* WH(CH<sub>3</sub>)<sub>5</sub> + AlH<sub>3</sub> → WH<sub>2</sub>(CH<sub>3</sub>)<sub>4</sub> + AlH<sub>2</sub>(CH<sub>3</sub>) (gas-phase ligand exchange): transition-state theory with Eckart tunneling on PW6B95-D3(BJ)//ωB97X-D3(BJ) (remark: not checked against measurements; in ωB97M-V at 300 °C it's limited by collisions, so only an upper bound; overstated, as the saddle lies below the reactants; the pair may be trapped as a complex) base-10 logarithm of the limiting high-pressure rate constant k<sub>∞</sub> in cm³ molecule⁻¹ s⁻¹ at 100 °C -9.4, base-10 logarithm of the limiting high-pressure rate constant k<sub>∞</sub> in cm³ molecule⁻¹ s⁻¹ at 200 °C -9.3, base-10 logarithm of the limiting high-pressure rate constant k<sub>∞</sub> in cm³ molecule⁻¹ s⁻¹ at 300 °C -9.3, base-10 logarithm of the limiting high-pressure rate constant k<sub>∞</sub> in cm³ molecule⁻¹ s⁻¹ at 400 °C -9.2
* the gas-phase protolysis Ir(hfac)(CO)2 + HI → IrI(CO)2 + Hhfac, Hhfac: hexafluoroacetylacetone (enol), hfac: hexafluoroacetylacetonate: transition-state theory with Eckart tunneling on ωB97M-V//ωB97X-D3(BJ) (remark: this method missed its lab check on rates; a far lower saddle may exist) base-10 logarithm of the limiting high-pressure rate constant k<sub>∞</sub> in cm³ molecule⁻¹ s⁻¹ at 100 °C -18.9, base-10 logarithm of the limiting high-pressure rate constant k<sub>∞</sub> in cm³ molecule⁻¹ s⁻¹ at 200 °C -17.9, base-10 logarithm of the limiting high-pressure rate constant k<sub>∞</sub> in cm³ molecule⁻¹ s⁻¹ at 300 °C -17.2, base-10 logarithm of the limiting high-pressure rate constant k<sub>∞</sub> in cm³ molecule⁻¹ s⁻¹ at 400 °C -16.7
* the gas-phase silylation Cu(iPr-amd) + Si2Cl6 → Cu(SiCl3) + SiCl3N(C(CH3)(NCH(CH3)2))(CH(CH3)2), iPr-amd: N,N'-diisopropylacetamidinate: transition-state theory with Eckart tunneling on r²SCAN-D4//ωB97X-D3(BJ) (remark: not checked against measurements; in ωB97M-V at 300 °C it's limited by collisions, so only an upper bound; overstated, as the saddle lies below the reactants; the pair may be trapped as a complex) base-10 logarithm of the limiting high-pressure rate constant k<sub>∞</sub> in cm³ molecule⁻¹ s⁻¹ at 100 °C -9.7, base-10 logarithm of the limiting high-pressure rate constant k<sub>∞</sub> in cm³ molecule⁻¹ s⁻¹ at 200 °C -9.6, base-10 logarithm of the limiting high-pressure rate constant k<sub>∞</sub> in cm³ molecule⁻¹ s⁻¹ at 300 °C -9.6, base-10 logarithm of the limiting high-pressure rate constant k<sub>∞</sub> in cm³ molecule⁻¹ s⁻¹ at 400 °C -9.6
* homogeneous gas reaction Sn(CH<sub>3</sub>)<sub>4</sub> + SiHCl → Sn(SiHClCH<sub>3</sub>)(CH<sub>3</sub>)<sub>3</sub> (bond insertion): transition-state theory with Eckart tunneling on CCSD(T)//ωB97X-D3(BJ) (remark: the same calculation in ωB97M-V missed its lab check on rates; may be far slower at low pressure; its basis overbinds saddles with such heavy atoms, so the barrier is probably too low) base-10 logarithm of the limiting high-pressure rate constant k<sub>∞</sub> in cm³ molecule⁻¹ s⁻¹ at 100 °C -17.4, base-10 logarithm of the limiting high-pressure rate constant k<sub>∞</sub> in cm³ molecule⁻¹ s⁻¹ at 200 °C -16.7, base-10 logarithm of the limiting high-pressure rate constant k<sub>∞</sub> in cm³ molecule⁻¹ s⁻¹ at 300 °C -16.2, base-10 logarithm of the limiting high-pressure rate constant k<sub>∞</sub> in cm³ molecule⁻¹ s⁻¹ at 400 °C -15.9
* gas-phase abstraction Rh(MeCp)(chd) + Cl → Rh(cyclo[CH2CHCHCHCHCH])(MeCp) + HCl, chd: 1,3-cyclohexadiene: transition-state theory with Eckart tunneling on PW6B95-D3(BJ)//ωB97X-D3(BJ) (remark: not checked against measurements; in ωB97M-V at 300 °C it's limited by collisions, so only an upper bound; overstated, as the saddle lies below the reactants) base-10 logarithm of the limiting high-pressure rate constant k<sub>∞</sub> in cm³ molecule⁻¹ s⁻¹ at 100 °C -9.4, base-10 logarithm of the limiting high-pressure rate constant k<sub>∞</sub> in cm³ molecule⁻¹ s⁻¹ at 200 °C -9.4, base-10 logarithm of the limiting high-pressure rate constant k<sub>∞</sub> in cm³ molecule⁻¹ s⁻¹ at 300 °C -9.3, base-10 logarithm of the limiting high-pressure rate constant k<sub>∞</sub> in cm³ molecule⁻¹ s⁻¹ at 400 °C -9.3
* AlH(CH<sub>3</sub>)<sub>2</sub> + H<sub>2</sub> → AlH<sub>2</sub>(CH<sub>3</sub>) + CH<sub>4</sub> (gas-phase protonolysis): transition-state theory with Eckart tunneling on CCSD(T)//ωB97X-D3(BJ) (remark: the same calculation in ωB97M-V missed its lab check on rates) base-10 logarithm of the limiting high-pressure rate constant k<sub>∞</sub> in cm³ molecule⁻¹ s⁻¹ at 100 °C -28.2, base-10 logarithm of the limiting high-pressure rate constant k<sub>∞</sub> in cm³ molecule⁻¹ s⁻¹ at 200 °C -24.9, base-10 logarithm of the limiting high-pressure rate constant k<sub>∞</sub> in cm³ molecule⁻¹ s⁻¹ at 300 °C -22.7, base-10 logarithm of the limiting high-pressure rate constant k<sub>∞</sub> in cm³ molecule⁻¹ s⁻¹ at 400 °C -21.1
* AlH(CH<sub>3</sub>)<sub>2</sub> + SiH<sub>4</sub> → AlH<sub>2</sub>(CH<sub>3</sub>) + SiH<sub>3</sub>CH<sub>3</sub> (gas-phase ligand exchange): transition-state theory with Eckart tunneling on CCSD(T)//ωB97X-D3(BJ) (remark: not checked against measurements) base-10 logarithm of the limiting high-pressure rate constant k<sub>∞</sub> in cm³ molecule⁻¹ s⁻¹ at 100 °C -27.9, base-10 logarithm of the limiting high-pressure rate constant k<sub>∞</sub> in cm³ molecule⁻¹ s⁻¹ at 200 °C -24.9, base-10 logarithm of the limiting high-pressure rate constant k<sub>∞</sub> in cm³ molecule⁻¹ s⁻¹ at 300 °C -22.9, base-10 logarithm of the limiting high-pressure rate constant k<sub>∞</sub> in cm³ molecule⁻¹ s⁻¹ at 400 °C -21.5
* ligand-exchange pathway from RhCl3 + BBr3 to RhBrCl2 + BBr2Cl in the gas phase: transition-state theory with Eckart tunneling on PW6B95-D3(BJ)//ωB97X-D3(BJ) (remark: not checked against measurements; in ωB97M-V at 300 °C it's limited by collisions, so only an upper bound; a ground state's spin is unsure; a lower saddle may exist; overstated, as the saddle lies below the reactants) base-10 logarithm of the limiting high-pressure rate constant k<sub>∞</sub> in cm³ molecule⁻¹ s⁻¹ at 100 °C -9.7, base-10 logarithm of the limiting high-pressure rate constant k<sub>∞</sub> in cm³ molecule⁻¹ s⁻¹ at 200 °C -9.6, base-10 logarithm of the limiting high-pressure rate constant k<sub>∞</sub> in cm³ molecule⁻¹ s⁻¹ at 300 °C -9.6, base-10 logarithm of the limiting high-pressure rate constant k<sub>∞</sub> in cm³ molecule⁻¹ s⁻¹ at 400 °C -9.6
* gas-phase abstraction Mo(PhEt)2 + CH3 → Mo(cyclo[C(CH2CH2)CHCHCHCHCH])(PhEt) + CH4, PhEt: ethylbenzene: transition-state theory with Eckart tunneling on PBE0-D3(BJ)//ωB97X-D3(BJ) (remark: not checked against measurements) base-10 logarithm of the limiting high-pressure rate constant k<sub>∞</sub> in cm³ molecule⁻¹ s⁻¹ at 100 °C -17.1, base-10 logarithm of the limiting high-pressure rate constant k<sub>∞</sub> in cm³ molecule⁻¹ s⁻¹ at 200 °C -16.3, base-10 logarithm of the limiting high-pressure rate constant k<sub>∞</sub> in cm³ molecule⁻¹ s⁻¹ at 300 °C -15.7, base-10 logarithm of the limiting high-pressure rate constant k<sub>∞</sub> in cm³ molecule⁻¹ s⁻¹ at 400 °C -15.2
* gas-phase abstraction Rh(EtCp)(CO)2 + O → Rh(cyclo[C(CH2CH2)CHCHCHCH])(CO)2 + OH: transition-state theory with Eckart tunneling on PBE0-D3(BJ)//ωB97X-D3(BJ) (remark: not checked against measurements; overstated, as the saddle lies below the reactants) base-10 logarithm of the limiting high-pressure rate constant k<sub>∞</sub> in cm³ molecule⁻¹ s⁻¹ at 100 °C -9.3, base-10 logarithm of the limiting high-pressure rate constant k<sub>∞</sub> in cm³ molecule⁻¹ s⁻¹ at 200 °C -9.4, base-10 logarithm of the limiting high-pressure rate constant k<sub>∞</sub> in cm³ molecule⁻¹ s⁻¹ at 300 °C -9.8, base-10 logarithm of the limiting high-pressure rate constant k<sub>∞</sub> in cm³ molecule⁻¹ s⁻¹ at 400 °C -10.0
* ReCl<sub>5</sub> + CH<sub>3</sub>OH → Re(CH<sub>3</sub>O)Cl<sub>4</sub> + HCl (gas-phase protonolysis): transition-state theory with Eckart tunneling on PBE0-D3(BJ)//ωB97X-D3(BJ) (remark: the same calculation in ωB97M-V missed its lab check on rates; strong spin-orbit coupling is left out) base-10 logarithm of the limiting high-pressure rate constant k<sub>∞</sub> in cm³ molecule⁻¹ s⁻¹ at 100 °C -14.3, base-10 logarithm of the limiting high-pressure rate constant k<sub>∞</sub> in cm³ molecule⁻¹ s⁻¹ at 200 °C -14.2, base-10 logarithm of the limiting high-pressure rate constant k<sub>∞</sub> in cm³ molecule⁻¹ s⁻¹ at 300 °C -14.1, base-10 logarithm of the limiting high-pressure rate constant k<sub>∞</sub> in cm³ molecule⁻¹ s⁻¹ at 400 °C -14.0
* homogeneous gas-phase protolytic reaction between IrClF5 and HCl producing IrCl2F4 and HF: transition-state theory with Eckart tunneling on PBE0-D3(BJ)//ωB97X-D3(BJ) (remark: the same calculation in ωB97M-V missed its lab check on rates; one step's saddle wasn't found in DFT; strong spin-orbit coupling is left out) base-10 logarithm of the limiting high-pressure rate constant k<sub>∞</sub> in cm³ molecule⁻¹ s⁻¹ at 100 °C -24.6, base-10 logarithm of the limiting high-pressure rate constant k<sub>∞</sub> in cm³ molecule⁻¹ s⁻¹ at 200 °C -21.9, base-10 logarithm of the limiting high-pressure rate constant k<sub>∞</sub> in cm³ molecule⁻¹ s⁻¹ at 300 °C -20.2, base-10 logarithm of the limiting high-pressure rate constant k<sub>∞</sub> in cm³ molecule⁻¹ s⁻¹ at 400 °C -18.9
* the gas-phase abstraction Zn(C2H5)2 + NH2 → Zn(CH3CH)(C2H5) + NH3: transition-state theory with Eckart tunneling on ωB97M-V//ωB97X-D3(BJ) base-10 logarithm of the limiting high-pressure rate constant k<sub>∞</sub> in cm³ molecule⁻¹ s⁻¹ at 100 °C -15.4, base-10 logarithm of the limiting high-pressure rate constant k<sub>∞</sub> in cm³ molecule⁻¹ s⁻¹ at 200 °C -14.9, base-10 logarithm of the limiting high-pressure rate constant k<sub>∞</sub> in cm³ molecule⁻¹ s⁻¹ at 300 °C -14.5, base-10 logarithm of the limiting high-pressure rate constant k<sub>∞</sub> in cm³ molecule⁻¹ s⁻¹ at 400 °C -14.2
* gas-phase ligand exchange Ti(CH3)2Cp2 + SiH2Cl2 → Ti(CH3)Cp2Cl + SiH2ClCH3: transition-state theory with Eckart tunneling on r²SCAN-D4//ωB97X-D3(BJ) (remark: not checked against measurements; part of the path wasn't followed, so the barrier may be higher) base-10 logarithm of the limiting high-pressure rate constant k<sub>∞</sub> in cm³ molecule⁻¹ s⁻¹ at 100 °C -22.9, base-10 logarithm of the limiting high-pressure rate constant k<sub>∞</sub> in cm³ molecule⁻¹ s⁻¹ at 200 °C -21.4, base-10 logarithm of the limiting high-pressure rate constant k<sub>∞</sub> in cm³ molecule⁻¹ s⁻¹ at 300 °C -20.4, base-10 logarithm of the limiting high-pressure rate constant k<sub>∞</sub> in cm³ molecule⁻¹ s⁻¹ at 400 °C -19.6
* SiCl(CH<sub>3</sub>)<sub>3</sub> + GeH<sub>4</sub> → SiH(CH<sub>3</sub>)<sub>3</sub> + GeH<sub>3</sub>Cl (gas-phase ligand exchange): transition-state theory with Eckart tunneling on CCSD(T)//ωB97X-D3(BJ) (remark: not checked against measurements; its basis overbinds saddles with such heavy atoms, so the barrier is probably too low) base-10 logarithm of the limiting high-pressure rate constant k<sub>∞</sub> in cm³ molecule⁻¹ s⁻¹ at 100 °C -44.0, base-10 logarithm of the limiting high-pressure rate constant k<sub>∞</sub> in cm³ molecule⁻¹ s⁻¹ at 200 °C -37.4, base-10 logarithm of the limiting high-pressure rate constant k<sub>∞</sub> in cm³ molecule⁻¹ s⁻¹ at 300 °C -33.1, base-10 logarithm of the limiting high-pressure rate constant k<sub>∞</sub> in cm³ molecule⁻¹ s⁻¹ at 400 °C -30.0
* Ta(CH<sub>3</sub>)<sub>2</sub>(NH<sub>2</sub>)Cl<sub>2</sub> + NH<sub>3</sub> → Ta(CH<sub>3</sub>)(NH<sub>2</sub>)<sub>2</sub>Cl<sub>2</sub> + CH<sub>4</sub> (gas-phase protonolysis): transition-state theory with Eckart tunneling on CCSD(T)//ωB97X-D3(BJ) (remark: the same calculation in ωB97M-V missed its lab check on rates; its basis overbinds saddles with such heavy atoms, so the barrier is probably too low) base-10 logarithm of the limiting high-pressure rate constant k<sub>∞</sub> in cm³ molecule⁻¹ s⁻¹ at 100 °C -21.4, base-10 logarithm of the limiting high-pressure rate constant k<sub>∞</sub> in cm³ molecule⁻¹ s⁻¹ at 200 °C -19.9, base-10 logarithm of the limiting high-pressure rate constant k<sub>∞</sub> in cm³ molecule⁻¹ s⁻¹ at 300 °C -18.9, base-10 logarithm of the limiting high-pressure rate constant k<sub>∞</sub> in cm³ molecule⁻¹ s⁻¹ at 400 °C -18.1
* the gas-phase reaction Hf(CH3)2Cp2 + SiH(NH2)3 → HfH(CH3)2Cp + Si(NH2)3(cyclo[CHCHCHCHCH]), second reactant: a molecular model of a hydride on nitride; surface modeled: silicon nitride: transition-state theory with Eckart tunneling on ωB97M-V//ωB97X-D3(BJ) (remark: not checked against measurements; another of the model's groups binds in the highest saddle, which may lie too low) base-10 logarithm of the limiting high-pressure rate constant k<sub>∞</sub> in cm³ molecule⁻¹ s⁻¹ at 100 °C -37.2, base-10 logarithm of the limiting high-pressure rate constant k<sub>∞</sub> in cm³ molecule⁻¹ s⁻¹ at 200 °C -32.9, base-10 logarithm of the limiting high-pressure rate constant k<sub>∞</sub> in cm³ molecule⁻¹ s⁻¹ at 300 °C -30.1, base-10 logarithm of the limiting high-pressure rate constant k<sub>∞</sub> in cm³ molecule⁻¹ s⁻¹ at 400 °C -28.1
* Al(CH<sub>3</sub>)<sub>2</sub>Cl + BBr<sub>3</sub> → Al(CH<sub>3</sub>)BrCl + BBr<sub>2</sub>CH<sub>3</sub> (gas-phase ligand exchange): transition-state theory with Eckart tunneling on ωB97M-V//ωB97X-D3(BJ) (remark: not checked against measurements) base-10 logarithm of the limiting high-pressure rate constant k<sub>∞</sub> in cm³ molecule⁻¹ s⁻¹ at 100 °C -17.4, base-10 logarithm of the limiting high-pressure rate constant k<sub>∞</sub> in cm³ molecule⁻¹ s⁻¹ at 200 °C -17.0, base-10 logarithm of the limiting high-pressure rate constant k<sub>∞</sub> in cm³ molecule⁻¹ s⁻¹ at 300 °C -16.7, base-10 logarithm of the limiting high-pressure rate constant k<sub>∞</sub> in cm³ molecule⁻¹ s⁻¹ at 400 °C -16.4
* the gas-phase abstraction Ti(N(CH3)2)2Cl2 + O → Ti(CH3NCH2)(N(CH3)2)Cl2 + OH: transition-state theory with Eckart tunneling on ωB97M-V//ωB97X-D3(BJ) (remark: not checked against measurements; in ωB97M-V at 300 °C it's limited by collisions, so only an upper bound; overstated, as the saddle lies below the reactants; the pair may be trapped as a complex) base-10 logarithm of the limiting high-pressure rate constant k<sub>∞</sub> in cm³ molecule⁻¹ s⁻¹ at 100 °C -9.2, base-10 logarithm of the limiting high-pressure rate constant k<sub>∞</sub> in cm³ molecule⁻¹ s⁻¹ at 200 °C -9.2, base-10 logarithm of the limiting high-pressure rate constant k<sub>∞</sub> in cm³ molecule⁻¹ s⁻¹ at 300 °C -9.1, base-10 logarithm of the limiting high-pressure rate constant k<sub>∞</sub> in cm³ molecule⁻¹ s⁻¹ at 400 °C -9.1
* ligand-exchange pathway from TiI4 + In(CH3)3 to Ti(CH3)I3 + In(CH3)2I in the gas phase: transition-state theory with Eckart tunneling on ωB97M-V//ωB97X-D3(BJ) (remark: not checked against measurements; part of the path wasn't followed, so the barrier may be higher) base-10 logarithm of the limiting high-pressure rate constant k<sub>∞</sub> in cm³ molecule⁻¹ s⁻¹ at 100 °C -17.2, base-10 logarithm of the limiting high-pressure rate constant k<sub>∞</sub> in cm³ molecule⁻¹ s⁻¹ at 200 °C -16.8, base-10 logarithm of the limiting high-pressure rate constant k<sub>∞</sub> in cm³ molecule⁻¹ s⁻¹ at 300 °C -16.5, base-10 logarithm of the limiting high-pressure rate constant k<sub>∞</sub> in cm³ molecule⁻¹ s⁻¹ at 400 °C -16.3
* the gas-phase protolysis Al(CH3)F2 + HF → AlF3 + CH4: transition-state theory with Eckart tunneling on PBE0-D3(BJ)//ωB97X-D3(BJ) (remark: the same calculation in ωB97M-V missed its lab check on rates; overstated, as the saddle lies below the reactants) base-10 logarithm of the limiting high-pressure rate constant k<sub>∞</sub> in cm³ molecule⁻¹ s⁻¹ at 100 °C -10.0, base-10 logarithm of the limiting high-pressure rate constant k<sub>∞</sub> in cm³ molecule⁻¹ s⁻¹ at 200 °C -10.6, base-10 logarithm of the limiting high-pressure rate constant k<sub>∞</sub> in cm³ molecule⁻¹ s⁻¹ at 300 °C -11.0, base-10 logarithm of the limiting high-pressure rate constant k<sub>∞</sub> in cm³ molecule⁻¹ s⁻¹ at 400 °C -11.2
* gas-phase ligand exchange MoO2(acac)2 + AlCl3 → MoO2(acac)Cl + Al(acac)Cl2, acac: acetylacetonate: transition-state theory with Eckart tunneling on ωB97M-V//ωB97X-D3(BJ) (remark: not checked against measurements; in ωB97M-V at 300 °C it's limited by collisions, so only an upper bound; part of the path wasn't followed, so the barrier may be higher; overstated, as the saddle lies below the reactants) base-10 logarithm of the limiting high-pressure rate constant k<sub>∞</sub> in cm³ molecule⁻¹ s⁻¹ at 100 °C -9.6, base-10 logarithm of the limiting high-pressure rate constant k<sub>∞</sub> in cm³ molecule⁻¹ s⁻¹ at 200 °C -9.6, base-10 logarithm of the limiting high-pressure rate constant k<sub>∞</sub> in cm³ molecule⁻¹ s⁻¹ at 300 °C -9.6, base-10 logarithm of the limiting high-pressure rate constant k<sub>∞</sub> in cm³ molecule⁻¹ s⁻¹ at 400 °C -9.6
* gas-phase reaction Mo(cyclo[CH2CHCHCHCHCHCH])(CO)2 + Si(CH3)(OSiH3)3 → Mo(cyclo[CH2CHCHCHCHCHCH])(Si(OSiH3)3)(CH3)(CO)2, second reactant: a molecular model of a methyl; surface modeled: a low-k organosilicate: transition-state theory with Eckart tunneling on ωB97M-V//ωB97X-D3(BJ) (remark: not checked against measurements) base-10 logarithm of the limiting high-pressure rate constant k<sub>∞</sub> in cm³ molecule⁻¹ s⁻¹ at 100 °C -20.4, base-10 logarithm of the limiting high-pressure rate constant k<sub>∞</sub> in cm³ molecule⁻¹ s⁻¹ at 200 °C -19.9, base-10 logarithm of the limiting high-pressure rate constant k<sub>∞</sub> in cm³ molecule⁻¹ s⁻¹ at 300 °C -19.5, base-10 logarithm of the limiting high-pressure rate constant k<sub>∞</sub> in cm³ molecule⁻¹ s⁻¹ at 400 °C -19.1
* SiH(CH<sub>3</sub>)<sub>3</sub> + CH<sub>3</sub>SH → Si(CH<sub>3</sub>)<sub>3</sub>(SCH<sub>3</sub>) + H<sub>2</sub> (gas-phase protonolysis): transition-state theory with Eckart tunneling on PW6B95-D3(BJ)//ωB97X-D3(BJ) (remark: the same calculation in ωB97M-V missed its lab check on rates) base-10 logarithm of the limiting high-pressure rate constant k<sub>∞</sub> in cm³ molecule⁻¹ s⁻¹ at 100 °C -39.1, base-10 logarithm of the limiting high-pressure rate constant k<sub>∞</sub> in cm³ molecule⁻¹ s⁻¹ at 200 °C -33.9, base-10 logarithm of the limiting high-pressure rate constant k<sub>∞</sub> in cm³ molecule⁻¹ s⁻¹ at 300 °C -30.4, base-10 logarithm of the limiting high-pressure rate constant k<sub>∞</sub> in cm³ molecule⁻¹ s⁻¹ at 400 °C -28.0
* Cu + SiCl<sub>3</sub>I product channel of the gas-phase CuI + SiCl<sub>3</sub> reaction: transition-state theory with Eckart tunneling on PBE0-D3(BJ)//ωB97X-D3(BJ) (remark: not checked against measurements; overstated, as the saddle lies below the reactants) base-10 logarithm of the limiting high-pressure rate constant k<sub>∞</sub> in cm³ molecule⁻¹ s⁻¹ at 100 °C -9.7, base-10 logarithm of the limiting high-pressure rate constant k<sub>∞</sub> in cm³ molecule⁻¹ s⁻¹ at 200 °C -10.2, base-10 logarithm of the limiting high-pressure rate constant k<sub>∞</sub> in cm³ molecule⁻¹ s⁻¹ at 300 °C -10.9, base-10 logarithm of the limiting high-pressure rate constant k<sub>∞</sub> in cm³ molecule⁻¹ s⁻¹ at 400 °C -11.3
* NbF<sub>5</sub> + HBr → NbBrF<sub>4</sub> + HF (gas-phase protonolysis): transition-state theory with Eckart tunneling on CCSD(T)//ωB97X-D3(BJ) (remark: the same calculation in ωB97M-V missed its lab check on rates; its basis overbinds saddles with such heavy atoms, so the barrier is probably too low) base-10 logarithm of the limiting high-pressure rate constant k<sub>∞</sub> in cm³ molecule⁻¹ s⁻¹ at 100 °C -17.2, base-10 logarithm of the limiting high-pressure rate constant k<sub>∞</sub> in cm³ molecule⁻¹ s⁻¹ at 200 °C -16.3, base-10 logarithm of the limiting high-pressure rate constant k<sub>∞</sub> in cm³ molecule⁻¹ s⁻¹ at 300 °C -15.7, base-10 logarithm of the limiting high-pressure rate constant k<sub>∞</sub> in cm³ molecule⁻¹ s⁻¹ at 400 °C -15.2
* the gas-phase oxidative addition IrCl(CO)3 + HI → IrHClI(CO)3: transition-state theory with Eckart tunneling on r²SCAN-D4//ωB97X-D3(BJ) (remark: the same calculation in ωB97M-V missed its lab check on rates; may be far slower at low pressure) base-10 logarithm of the limiting high-pressure rate constant k<sub>∞</sub> in cm³ molecule⁻¹ s⁻¹ at 100 °C -15.5, base-10 logarithm of the limiting high-pressure rate constant k<sub>∞</sub> in cm³ molecule⁻¹ s⁻¹ at 200 °C -15.2, base-10 logarithm of the limiting high-pressure rate constant k<sub>∞</sub> in cm³ molecule⁻¹ s⁻¹ at 300 °C -15.0, base-10 logarithm of the limiting high-pressure rate constant k<sub>∞</sub> in cm³ molecule⁻¹ s⁻¹ at 400 °C -14.8
* reaction SiBr<sub>4</sub>(g) + SiH<sub>2</sub>Cl<sub>2</sub>(g) → SiHCl<sub>2</sub>SiBr<sub>3</sub>(g) + HBr(g): transition-state theory with Eckart tunneling on CCSD(T)//ωB97X-D3(BJ) (remark: not checked against measurements; its basis overbinds saddles with such heavy atoms, so the barrier is probably too low) base-10 logarithm of the limiting high-pressure rate constant k<sub>∞</sub> in cm³ molecule⁻¹ s⁻¹ at 100 °C -51.8, base-10 logarithm of the limiting high-pressure rate constant k<sub>∞</sub> in cm³ molecule⁻¹ s⁻¹ at 200 °C -43.9, base-10 logarithm of the limiting high-pressure rate constant k<sub>∞</sub> in cm³ molecule⁻¹ s⁻¹ at 300 °C -38.7, base-10 logarithm of the limiting high-pressure rate constant k<sub>∞</sub> in cm³ molecule⁻¹ s⁻¹ at 400 °C -35.0
* the gas-phase ligand exchange Ta(CH3O)2(CH3)3 + Al(CH3)3 → Ta(CH3O)(CH3)4 + Al(CH3O)(CH3)2: transition-state theory with Eckart tunneling on ωB97M-V//ωB97X-D3(BJ) (remark: not checked against measurements) base-10 logarithm of the limiting high-pressure rate constant k<sub>∞</sub> in cm³ molecule⁻¹ s⁻¹ at 100 °C -17.2, base-10 logarithm of the limiting high-pressure rate constant k<sub>∞</sub> in cm³ molecule⁻¹ s⁻¹ at 200 °C -16.3, base-10 logarithm of the limiting high-pressure rate constant k<sub>∞</sub> in cm³ molecule⁻¹ s⁻¹ at 300 °C -15.9, base-10 logarithm of the limiting high-pressure rate constant k<sub>∞</sub> in cm³ molecule⁻¹ s⁻¹ at 400 °C -15.6
* gas-phase oxygen transfer Mo(EtCp)2 + N2O → MoO(EtCp)2 + N2: transition-state theory with Eckart tunneling on r²SCAN-D4//ωB97X-D3(BJ) (remark: the same calculation in ωB97M-V missed its lab check on rates; in ωB97M-V at 300 °C it's limited by collisions, so only an upper bound; needs a change of spin, so may be far slower; another path, which needs no crossing of spins, may set the rate; overstated, as the saddle lies below the reactants; a far lower saddle may exist) log₁₀ k<sub>∞</sub> at 100 °C (singlet PES, k<sub>∞</sub> in cm³ molec⁻¹ s⁻¹) -9.4, log₁₀ k<sub>∞</sub> at 200 °C (singlet PES, k<sub>∞</sub> in cm³ molec⁻¹ s⁻¹) -9.4, log₁₀ k<sub>∞</sub> at 300 °C (singlet PES, k<sub>∞</sub> in cm³ molec⁻¹ s⁻¹) -9.4, log₁₀ k<sub>∞</sub> at 400 °C (singlet PES, k<sub>∞</sub> in cm³ molec⁻¹ s⁻¹) -9.3
* the gas-phase protolysis Ni(CH2CHCH2)2 + CH3CH2OH → Ni(CH2CHCH2)(CH3CH2O) + CH3CHCH2: transition-state theory with Eckart tunneling on PW6B95-D3(BJ)//ωB97X-D3(BJ) (remark: the same calculation in ωB97M-V missed its lab check on rates) base-10 logarithm of the limiting high-pressure rate constant k<sub>∞</sub> in cm³ molecule⁻¹ s⁻¹ at 100 °C -22.1, base-10 logarithm of the limiting high-pressure rate constant k<sub>∞</sub> in cm³ molecule⁻¹ s⁻¹ at 200 °C -20.5, base-10 logarithm of the limiting high-pressure rate constant k<sub>∞</sub> in cm³ molecule⁻¹ s⁻¹ at 300 °C -19.5, base-10 logarithm of the limiting high-pressure rate constant k<sub>∞</sub> in cm³ molecule⁻¹ s⁻¹ at 400 °C -18.8
* gas-phase abstraction Sc(acac)3 + OH → Sc(CH3C(O)CHC(CH2)O)(acac)2 + H2O, acac: acetylacetonate: transition-state theory with Eckart tunneling on r²SCAN-D4//ωB97X-D3(BJ) (remark: not checked against measurements; overstated, as the saddle lies below the reactants) base-10 logarithm of the limiting high-pressure rate constant k<sub>∞</sub> in cm³ molecule⁻¹ s⁻¹ at 100 °C -9.3, base-10 logarithm of the limiting high-pressure rate constant k<sub>∞</sub> in cm³ molecule⁻¹ s⁻¹ at 200 °C -9.4, base-10 logarithm of the limiting high-pressure rate constant k<sub>∞</sub> in cm³ molecule⁻¹ s⁻¹ at 300 °C -9.8, base-10 logarithm of the limiting high-pressure rate constant k<sub>∞</sub> in cm³ molecule⁻¹ s⁻¹ at 400 °C -10.2